With OFR2, we obtain for tetragonal Ga2Ru2YB (P4/mmm, tetragonal) a density of states within about 0.4 eV of the Fermi level of 0.363 states/eV per atom. Calculations on BaAu2In (R-3m) with r2SCAN yield a density of states within about 0.4 eV of the Fermi level of 0.516 states/eV per atom. Calculations on TaWN2 (Pc) with r2SCAN yield a density of states within about 0.4 eV of the Fermi level of 0.353 states/eV per atom and an energy of mixing from WN and TaN in the I41md structure of -3.005 meV/atom. Calculations on Nb substituting for Ti in TiMoSi (P31m) (1 in 9) with PBEsol yield a density of states within about 0.4 eV of the Fermi level of 0.808 states/eV per atom. With AM05, we obtain for substitutional tin on the silicon site in tetragonal W2Si (I4/mcm, tetragonal) (1 in 8) a density of states within about 0.4 eV of the Fermi level of 0.598 states/eV per atom. Calculations on tetragonal Ni3Mg (P-4m2, tetragonal) with PBEsol yield a density of states within about 0.4 eV of the Fermi level of 1.171 states/eV per atom, a shear modulus (Hill average) of 77.45 GPa, a Young's modulus (Hill average) of 199.2 GPa, an elastic constant C11 of 267.8 GPa, an elastic constant C12 of 85.67 GPa and an elastic constant C13 of 114.2 GPa. Calculations on an isolated sheet of TaHf3Se8 with HSE06 yield a density of states within about 0.4 eV of the Fermi level of 0.254 states/eV per atom. With LDA, we obtain for a neutral Pd interstitial in Y3RhPd2InSn2 (Cm) (27-atom cell) a density of states within about 0.4 eV of the Fermi level of 0.498 states/eV per atom. With vdW-DF3-opt1, we obtain for a neutral Ca vacancy in CaGeN (P4/nmm) (24-atom cell) a density of states within about 0.4 eV of the Fermi level of 0.183 states/eV per atom. With r2SCAN, we obtain for a neutral platinum-on-calcium antisite in tetragonal Pt2CaO4 (P42/mmc, tetragonal) (28-atom cell) a density of states within about 0.4 eV of the Fermi level of 0.529 states/eV per atom. With optB88-vdW, we obtain for Hf2Ti2Al3 (Cmmm) a density of states within about 0.4 eV of the Fermi level of 0.619 states/eV per atom. Calculations on a neutral Se vacancy (next to 2 Nb and 1 Pd) in PdNb2S2Se4 (C2/m) (27-atom cell) with r2SCAN yield a density of states within about 0.4 eV of the Fermi level of 0.331 states/eV per atom. With HSE06, we obtain for substitutional chlorine on the sulfur site (next to 3 W) in a sheet of SnW2TaS8 (1 in 32) a density of states within about 0.4 eV of the Fermi level of 0.165 states/eV per atom. With r2SCAN, we obtain for In substituting for Zn in Sc2TiZnN (P2/m) (1 in 6) a density of states within about 0.4 eV of the Fermi level of 0.515 states/eV per atom. With r2SCAN, we obtain for Mn substituting for Co (site 1 of 7) in Ru5Co7 (P3m1) (14.3% Mn) a density of states within about 0.4 eV of the Fermi level of 0.945 states/eV per atom, a spin polarisation near the Fermi level of -24.24 %, a net spin moment of the cell of 13.39 μB and a largest spin moment on one atom of 3.548 μB. With HSE12s, we obtain for tetragonal Ga3AuNi4 (P4/mmm, tetragonal) a density of states within about 0.4 eV of the Fermi level of 0.335 states/eV per atom. Calculations on tetragonal Cu2RuTi3 (P4/mmm, tetragonal) with N12 yield a density of states within about 0.4 eV of the Fermi level of 1.008 states/eV per atom, a spin polarisation near the Fermi level of -0.63 % and a largest spin moment on one atom of 0.554 μB. With PBEsol+SOC, we obtain for substitutional nickel on the iron site (site 2 of 2) in tetragonal Pt3CoFe2 (P4/mmm, tetragonal) (25% Ni) a density of states within about 0.4 eV of the Fermi level of 1.128 states/eV per atom, a net spin moment of the cell of 14.75 μB, a largest spin moment on one atom of 2.880 μB and a largest orbital moment on one atom, in size of 0.094 μB. With HSE06, we obtain for trigonal ordered Ta0.5Nb0.5MoC (P3m1, trigonal) a density of states within about 0.4 eV of the Fermi level of 0.299 states/eV per atom. With HSE06, we obtain for cubic Ga6FeY2 (Fm-3m, cubic) a density of states within about 0.4 eV of the Fermi level of 0.300 states/eV per atom, a spin polarisation near the Fermi level of 0.74 % and a largest spin moment on one atom of 2.907 μB. Calculations on substitutional barium on the strontium site (14-fold site) in rhombohedral Ag2Sr3 (R-3, rhombohedral) (11.1% Ba) with r2SCAN yield a density of states within about 0.4 eV of the Fermi level of 0.756 states/eV per atom. With PBEsol, we obtain for a neutral iridium-on-nickel antisite in monoclinic NiIrCa (C2/m, monoclinic) (36-atom cell) a density of states within about 0.4 eV of the Fermi level of 0.725 states/eV per atom. With HISS, we obtain for cubic AgPdSc2 (Fm-3m, cubic) a density of states within about 0.4 eV of the Fermi level of 0.538 states/eV per atom. Calculations on monoclinic ordered Mn3Al9.5Ga0.5 (Cm, monoclinic) with r2SCAN+rVV10 yield a density of states within about 0.4 eV of the Fermi level of 0.390 states/eV per atom, a spin polarisation near the Fermi level of -14.45 % and a largest spin moment on one atom of 2.145 μB. Calculations on the neutral yttrium vacancy in tetragonal Ga2Zn6Y (P4/mmm, tetragonal) (36-atom cell) with LDA (remark: doubtful) yield a density of states within about 0.4 eV of the Fermi level of 0.269 states/eV per atom. Calculations on trigonal TiZrHfTe6 (P3m1, trigonal) with r2SCAN+D3(BJ) yield a density of states within about 0.4 eV of the Fermi level of 0.337 states/eV per atom. Calculations on Pt2PdZn4 (I4/mmm) with r2SCAN yield a density of states within about 0.4 eV of the Fermi level of 0.265 states/eV per atom. Calculations on tetragonal AlZn4Cu3Y2 (P-4m2, tetragonal) with HSE06 yield a density of states within about 0.4 eV of the Fermi level of 0.449 states/eV per atom. With r2SCAN, we obtain for hexagonal CrSc6Te2 (P-62m, hexagonal) a density of states within about 0.4 eV of the Fermi level of 0.727 states/eV per atom. With r2SCAN, we obtain for SnAs (I4mm) a density of states within about 0.4 eV of the Fermi level of 0.271 states/eV per atom. Calculations on substitutional selenium on the carbon site in 211 MAX phase AlTi2C (1 in 8) with HSE06 yield a density of states within about 0.4 eV of the Fermi level of 0.331 states/eV per atom. With PBEsol, we obtain for Zr substituting for Nb in Nb2MoCo (Fm-3m) (1 in 16) a density of states within about 0.4 eV of the Fermi level of 0.813 states/eV per atom, a spin polarisation near the Fermi level of 19.40 %, a net spin moment of the cell of 7.511 μB and a largest spin moment on one atom of 0.982 μB.